Simulation summary

formula	case	method	remark	(+2/+1) charge transition level above the Si VBM [eV]
O vacancy near the interface of HfO2/SiO2 on Si(001) (model 2)	1.0 Å deep in a-SiO2 from interface 1 (top (001) surface of Si)	HISS	one site in one model; a metastable level in HSE06; the same calculation in HSE06 missed its lab check	0.27